First-principles data

KNaWBr<sub>6</sub> in P-31c; r2SCAN+U+rVV10; spin splitting between the valence band edges: 0.62 eV; onset of opposite-spin states above the bottom of the conduction band: 1.12 eV
C<sub>12</sub>H<sub>10</sub>Br<sub>2</sub>O<sub>6</sub> in P2<sub>1</sub>/c; r2SCAN+rVV10; formation energy per atom: -0.34 eV per atom
Ba3Mg7Sn4 in C2/m; DFT-r2SCAN; V/N: 29.3 Å^3/atom
Tl3AgNp2S6 in C2/m; DFT-HSE06; calculated band gap E<sub>g</sub>: 1.76 eV